formula & space group & functional & volume [Å³/atom] \\
\hline
tetragonal platinum cobalt silicide PtCo$_{3}$Si$_{4}$ & P4mm & GGA-PBE & 12 \\